First-principles data

diffusion of H along the Σ11 (113)[1-10] symmetric tilt GB in fcc Al by DFT-PBEsol (remark: the same calculation in r2SCAN missed its lab check) => ΔE for moving the solute from its most stable bulk Al site to the segregation site (negative = downhill) -0.15 eV
aqueous TiF3-OTi(OH)3 + H3PO4 reaction (Ti–O cleavage, TiO2 cluster model), microsolvated by 3 extra waters, 1 mol/L etchant, metal binds the entering ligand first by LC-ωPBE-D3(BJ)/SMD//B3LYP-D4 (remark: this method missed its lab check; includes the metal's uptake of water; the metal may hold too few waters; forms with a further bridge, which can be much lower, were left out) => relative Gibbs energy of the post-reaction complex (25 °C, separated reactants as zero) 2.3 kJ mol⁻¹
hydrolytic cleavage of the Si-Si bond of Si(OH)3-SiH3 in liquid water (cluster model for Si), no further explicit waters, etchant at 1 mol/L, direct path with no adduct by ωB97M-V/SMD//B3LYP-D4 (remark: this method missed its lab check) => electronic complexation energy (reactant complex minus separated reactants) -19.3 kJ mol⁻¹, electronic energy of the transition state relative to the separated reactants (Si-O forms, Si-Si breaks and H transfer) 119.5 kJ/mol, electronic energy of the product complex relative to the isolated reactants -124.6 kJ mol⁻¹
CHCHCHCHC(ads) → CHCCHCHC(ads) + H(ads) on Al-terminated θ-phase CuAl2(001) by optB88-vdW//rev-vdW-DF2 (remark: the same calculation in rev-vdW-DF2 missed its lab check) => Ea from the adsorbed reactant 0.71 eV